a-Ga-Zn-O (cation ratio Ga:Zn = 5:1), Ga atom (bonded to 5 O at 1.87 to 2.12 Å), defect-free, quenched sample 5 by r²SCAN (remark: such values missed their lab check; a learned potential made the glass) -> quadrupole coupling C_Q of ⁷¹Ga -14.2 MHz, field-gradient asymmetry η 0.84
a-InGaZnO (In:Ga:Zn = 2:3:1), Ga atom (with a share of the trapped electrons; neighbours O at 1.82, 1.87 and 1.99 Å; nearest metal In at 2.71 Å; 1.54 Å from the defect) at an O vacancy (charge 0; the missing O was bonded to 2 In and 1 Ga; nearest metals Ga at 1.5 Å, In at 1.7 Å, In at 2.5 Å, Ga at 2.8 Å and Zn at 3.1 Å) by LAK on r2SCAN geometries (remark: such values missed their lab check; a learned potential made the glass) -> quadrupole coupling C_Q of ⁷¹Ga 22.3 MHz, field-gradient asymmetry η 0.12
a-Ga-Zn-O (cation ratio Ga:Zn = 2:1), Ga atom (bonded to 5 O at 1.91 to 1.97 Å), defect-free, quenched sample 4 by r²SCAN (remark: such values missed their lab check; a learned potential made the glass; the sign means little, as η is near 1) -> quadrupole coupling C_Q of ⁷¹Ga -12.7 MHz, field-gradient asymmetry η 0.96
a-In-Ga-O (cation ratio In:Ga = 1:5), Ga atom (bonded to 5 O at 1.88 to 2.08 Å), defect-free, quenched sample 8 by HSE06 on r2SCAN geometries (remark: such values missed their lab check; a learned potential made the glass) -> quadrupole coupling C_Q of ⁷¹Ga -13.8 MHz
a-InGaZnO (In:Ga:Zn = 1:2:1), Ga atom (bonded to 5 O at 1.85 to 2.05 Å), defect-free, quenched sample 5 by r²SCAN (remark: such values missed their lab check; a learned potential made the glass) -> quadrupole coupling C_Q of ⁷¹Ga -21.3 MHz, field-gradient asymmetry η 0.44
a-InGaZnO (In:Ga:Zn = 1:3:6), Ga atom (bonded to 4 O; 2.81 Å from the defect) at an O vacancy holding one H (charge -1; as H on metal; the missing O was bonded to 1 Ga and 3 Zn; nearest metals Zn at 1.5 Å, Ga at 1.7 Å, Zn at 2.0 Å, Zn at 2.3 Å and Ga at 3.5 Å) by LAK on r2SCAN geometries (remark: such values missed their lab check; a learned potential made the glass; metals trap two of the electrons, and in HSE06 such forms are almost never as stable as charge +1) -> quadrupole coupling C_Q of ⁷¹Ga 13.2 MHz
Ga₂O₃ in the amorphous state, Ga atom (bonded to 6 O; to 5 O without the defect; 3.60 Å from the defect) at an O vacancy (charge +2; the missing O was bonded to 3 Ga; nearest metals Ga at 1.9 Å, Ga at 1.9 Å, Ga at 2.0 Å, Ga at 3.1 Å and Ga at 3.2 Å) by r²SCAN (remark: such values missed their lab check; a learned potential made the glass; the sign means little, as η is near 1) -> quadrupole coupling C_Q of ⁷¹Ga 19.3 MHz, field-gradient asymmetry η 1
a-Ga-Zn-O (cation ratio Ga:Zn = 1:2), Ga atom (bonded to 4 O; 3.60 Å from the defect) at an O vacancy with one H 2.4 Å away (charge -1; as H on metal; the missing O was bonded to 1 Ga and 3 Zn; the metals nearest to the vacant site are Zn at 1.6 Å, Ga at 1.8 Å, Zn at 2.0 Å, Zn at 2.5 Å and Zn at 3.5 Å) by r²SCAN (remark: such values missed their lab check; a learned potential made the glass; metals trap two of the electrons, and in HSE06 such forms are almost never as stable as charge +1) -> quadrupole coupling C_Q of ⁷¹Ga 12.5 MHz, field-gradient asymmetry η 0.49
a-In-Ga-O (cation ratio In:Ga = 1:2), Ga atom (bonded to 4 O; 3.90 Å from the defect) at interstitial H (charge +1; as a hydroxyl; nearest metals Ga at 2.4 Å, In at 2.8 Å, Ga at 2.8 Å, In at 3.0 Å and Ga at 3.1 Å) by r²SCAN (remark: such values missed their lab check; a learned potential made the glass) -> quadrupole coupling C_Q of ⁷¹Ga 17.7 MHz, field-gradient asymmetry η 0.78
a-InGaZnO (In:Ga:Zn = 1:4:1), Ga atom (bonded to 4 O; 2.25 Å from the defect) at interstitial H (charge +1; as a hydroxyl; nearest metals Ga at 2.2 Å, Zn at 2.4 Å, Ga at 2.7 Å, In at 2.8 Å and In at 2.9 Å) by LAK on r2SCAN geometries (remark: such values missed their lab check; a learned potential made the glass) -> quadrupole coupling C_Q of ⁷¹Ga 12.6 MHz
amorphous InGaZnO4 of low density (5.53 g/cm³), Ga atom (bonded to 4 O; 2.45 Å from the defect) at two interstitial H from a split H2 (charge 0; as one H on metal and a hydroxyl; the metals nearest to either H are Zn at 1.7 Å, Zn at 1.7 Å, Zn at 2.3 Å, Ga at 2.4 Å and Ga at 2.6 Å) by LAK on r2SCAN geometries (remark: such values missed their lab check; a learned potential made the glass) -> quadrupole coupling C_Q of ⁷¹Ga -11.0 MHz
amorphous In-Ga oxide (In:Ga = 2:1), Ga atom (bonded to 4 O; 3.45 Å from the defect) at interstitial H (charge -1; as H on metal; nearest metals In at 1.8 Å, In at 1.8 Å, Ga at 3.0 Å, Ga at 3.1 Å and In at 3.3 Å) by HSE06 on r2SCAN geometries (remark: such values missed their lab check; a learned potential made the glass; usually not the lowest form at this charge) -> quadrupole coupling C_Q of ⁷¹Ga -15.0 MHz